crystal	space group	system	method	remark	result
interstitial H in amorphous InGaZnO4 (cooled at 270 K/ps)	-	charge +1, as a hydroxyl whose O is bonded to In at 2.15 Å, In at 2.19 Å, with the next O 2.5 Å from H	r2SCAN meta-GGA	a learned potential made the glass; this method's wavenumbers just missed their lab check	O-H stretching frequency in the harmonic approximation 3667 1/cm; r(O–H) 0.972 angstrom; net Bader charge of H 0.59 e
amorphous In-Zn oxide (In:Zn = 1:3)	-	Zn atom (bonded to 4 O at 1.96 to 2.03 Å), defect-free, quenched sample 1	LAK on r²SCAN geometries	such values missed their lab check; a learned potential made the glass	C_Q(⁶⁷Zn) 38.1 MHz
Sr-Pd-In compound SrPdIn2	Cmcm	r2SCAN structure, axes a < c < b	r²SCAN + spin-orbit coupling + Boltzmann transport with a constant mean free path	not checked against measurements	three-axis-averaged transverse orbital Δρ/ρ(0) at Bℓ = 100 T nm (ℓ the mean free path) 3.3 %; three-axis-averaged transverse orbital Δρ/ρ(0) at Bℓ = 1000 T nm (ℓ the mean free path) 69 %; orbital LMR at B × MFP = 100 T nm (mean of three axes) 0.79 %; orbital LMR at B × MFP = 1000 T nm (mean of three axes) 14 %
gaseous GeCl2(NMe3)	-	name: dichloro(trimethylamine)germanium	ωB97M-V//ωB97X-D3(BJ)	-	Cl 3p contribution to the orbital from which the electron is removed in vertical ionisation 36 %; Ge 4s contribution to the orbital from which the electron is removed in vertical ionisation 26 %; Ge 4p contribution to the orbital from which the electron is removed in vertical ionisation 24 %; N 2p contribution to the orbital from which the electron is removed in vertical ionisation 7 %; RMS radius of the vertically ionized orbital 2.0 angstrom
pristine W(110)	-	reaction Hf(NEtMe)4 → C12H31HfN4* + H* (by C-H scission; Hf(NEtMe)4 = tetrakis(ethylmethylamido)hafnium) at a full inhibitor layer of acetylacetone (enol) (bound by Hacac → C5H7O2* + ½ H2; 2.7 per nm²), 1.48 nm² cell	r²SCAN+rVV10	-	transition-state C–H distance (reacting atoms) 1.69 angstrom; transition-state H–W distance (reacting atoms) 1.96 angstrom; transition-state C–W distance (reacting atoms) 3.10 angstrom
amorphous mixed oxide of indium, gallium and zinc in the atomic proportions 1:3:6	-	Ga atom (bonded to 4 O; 3.99 Å from the defect) at interstitial H (charge +1; as a hydroxyl; nearest metals Zn at 2.4 Å, Ga at 2.4 Å, Ga at 2.5 Å, Ga at 2.5 Å and Zn at 2.6 Å)	LAK on r²SCAN geometries	such values missed their lab check; a learned potential made the glass; includes a lasting rearrangement of the glass	nuclear quadrupole coupling constant C_Q of ⁷¹Ga 15.9 MHz
gas-phase reaction SCl → S + Cl	-	-	a collision-limit estimate on ωB97M(2)//PBE0-D3(BJ)	not checked against measurements	log10 k∞ (s⁻¹), upper bound, 200 °C -15.6; log10 k∞ (s⁻¹), upper bound, 300 °C -10.2; log10 k∞ (s⁻¹), upper bound, 400 °C -6.5
the gas-phase dissociative ionization e⁻ + ZrCl3(acac) → ZrCl3 + acac⁺ (rearranged) + 2 e⁻	-	acac: acetylacetonato	r²SCAN-D4//ωB97X-D3(BJ)	not checked against measurements	0 K thermochemical limit for the reaction 13.53 eV
gaseous Mo(MeCp)(CO)2⁻	-	singlet, anion of: dicarbonyl(methylcyclopentadienyl)molybdenum	ωB97X-D3(BJ)	-	minimum Mo–C distance between central atom and ligand 1.909 angstrom; longest centre–ligand distance r_max(Mo–C) 2.460 angstrom; carbon–molybdenum–carbon angle 88 °; smallest C-Mo-MeCp angle 122 degrees; largest C-Mo-MeCp angle 123 degrees
SiH3 adlayer on Si-terminated Mo3Si(110)	-	1.35 nm² cell	rev-vdW-DF2	not checked against measurements; at best metastable in rev-vdW-DF2	integral formation energy per adsorbate at 8.9 nm⁻², SiH4(g)/H2(g) references -0.25 eV
a-InGaO (In:Ga = 1:5)	-	In atom (neighbours O at 2.02, 2.02, 2.07 and 2.09 Å; nearest metal Ga at 3.37 Å; 5.76 Å from the defect) at interstitial H (charge 0; as a hydroxyl; nearest metals Ga at 2.1 Å, Ga at 2.4 Å, In at 2.7 Å, Ga at 2.7 Å and Ga at 3.3 Å)	r2SCAN meta-GGA	not checked against measurements; a learned potential made the glass; this method's Ga and In couplings were 30 to 70% too small in two measured radicals; the isotropic part lacks core polarization; this form is never the stable one in HSE06	¹¹⁵In hyperfine tensor average (Axx + Ayy + Azz)/3 54.2 MHz; smallest-magnitude eigenvalue of the In-115 hyperfine matrix 54.0 MHz; principal ¹¹⁵In hyperfine coupling constant of intermediate magnitude 54.1 MHz; ¹¹⁵In hyperfine interaction along the principal axis of strongest coupling 54.6 MHz
adsorbed HCOO on Cu(111)	-	-	rev-vdW-DF2	-	shortest O–Cu bond length between adsorbate and surface 2.00 angstrom; d(O–C) in the adsorbate 1.26 angstrom; d(C–H) in the adsorbate 1.11 angstrom
VAl3 (vanadium trialuminide)	I4/mmm	(101) slab, outer planes as cut: Al/Al/Al/V at depths of 0.0/0.9/1.7/2.6 Å, axes: 3.8 × 3.8 × 8.3 Å	optB88-vdW//rev-vdW-DF2	not checked against measurements	E_surf (at mid-range chemical potentials) 1.7 J/m²
SiHMe3 adsorbed on α-quartz SiO2(0001) with 9.7 geminal silanols per nm²	-	coverage 0.70 per nm², intact	rev-vdW-DF2//r²SCAN+rVV10	the same calculation in r2SCAN+rVV10 missed its lab check	energy of adsorption, negative when adsorption is favorable -0.33 eV
amorphous mixed oxide of indium, gallium and zinc in the atomic proportions 1:1:4	-	O atom (bonded to 4 Zn; 2.98 Å from the defect) at interstitial H (charge +1; as a hydroxyl; nearest metals Zn at 2.4 Å, Zn at 2.4 Å, Zn at 2.5 Å, Zn at 2.7 Å and Zn at 2.8 Å)	r2SCAN meta-GGA	not checked against measurements; a learned potential made the glass; without the cell's charged background, about 0.2 eV higher per unit of positive charge; with the core hole its sign may differ	O 1s XPS binding energy shift (initial-state approximation) referenced to the mean of all O sites in the defect-free film -0.29 eV; defect-induced initial-state shift in the O 1s binding energy of the same atom -0.14 eV
monoclinic hafnium(IV) oxide	-	defect pair of F incorporated on the O sublattice and N incorporated on the O sublattice, charge -1, spin 1/2, on the O site with 4 Hf at a mean 2.20 Å and the O site with 3 Hf at a mean 2.08 Å, about C1 symmetry, nucleus: F with 3 Hf at 2.17 to 2.29 Å, part of the defect, 2.17 Å from the atom with the most spin	r²SCAN on HSE06 geometries	-	Voronoi spin population of the atom 0.009 electrons
anatase titanium(IV) oxide	I41/amd	defect pair of Al incorporated on the Ti sublattice and H at an interstitial site, charge 0, C1 symmetry	HSE06 at r²SCAN's lattice	-	length of the defect's H-O bond 0.972 angstrom; H···A distance (A = nearest acceptor faced by the defect H, here O) 2.07 angstrom; average distance between the defect Al atom and 5 neighboring O atoms 1.901 angstrom
MoSi2	-	step along [001] on the (110) surface, C11b structure, unreconstructed, one layer high, from the vicinal (310) surface with terraces 4.5 Å wide, for the Mo atom with 8 neighbours within 3.13 Å	DFT (PBEsol)	-	outward displacement from the bulk position normal to the vicinal surface -0.10 angstrom; average bond length change relative to bulk -1.6 %; εd − EF (occupied states only) -2.39 eV
the gas-phase dissociation IrH2Cl⁻ → IrHCl + H⁻	-	-	ωB97M-V//ωB97X-D3(BJ)	not checked against measurements	dissociation energy at 0 K 4.83 eV
Ti-site co-substituted α-PbO2-type TiO2 (1 Sc + 1 P, 8-f.u. cell)	-	lowest arrangement found, stress-free	r²SCAN+rVV10	this method missed its lab check; the α-PbO2-type cell is partly reconstructed; these methods wrongly put other TiO2 phases below rutile; the α-PbO2-type cell's phonons weren't tested	ΔE_tot w.r.t. the rutile-type phase -79.0 meV per formula unit
vacant O site near the boundary between non-crystalline HfO2 and non-crystalline In3GaZn2O8	-	0.0 Å into the amorphous HfO2 from interface 2, total charge +2, reaction: H in the O vacancy + H on a nearby anion → the vacancy + H2	HSE06 + transition-state theory with a kT/h prefactor	one path at one site in one model; the reactants have a lower arrangement; not checked against measurements	decadic logarithm of the forward rate constant in 1/s, corrected for zero-point energy, at 125 °C 9.7; decadic logarithm of the forward rate constant in 1/s, corrected for zero-point energy, at 400 °C 11.2
V–Sr pair (neutral atoms, isolated)	-	lowest electronic state found, relative to the separate atoms	scalar-relativistic LDA	not checked against measurements	V(r = 0.6 Å) 847.8 eV; V(r = 0.7 Å) 509.4 eV; V(r = 0.8 Å) 309.9 eV; V(r = 0.9 Å) 189.6 eV; V(r = 1 Å) 120.3 eV; V(r = 1.1 Å) 76.74 eV
SiI4 adsorbed on Ni/Si-terminated NiSi(111)	-	-	optB88-vdW//rev-vdW-DF2	the same calculation in rev-vdW-DF2 missed its lab check; some starts fell apart, so it may be short-lived	Ead (negative = bound) -0.91 eV; reaction energy to form it from the gases HI, SiH4 and H2 -3.65 eV
wurtzite GaN with B on 16.7% of the cation sites	-	stress-free, one quasi-random Ga40B8N48 cell, single domain	r²SCAN+rVV10	functionals disagree widely	clamped-ion piezoelectric constant e33 -0.90 C/m2; internal-strain part of the piezoelectric stress constant e33 0.87 C/m2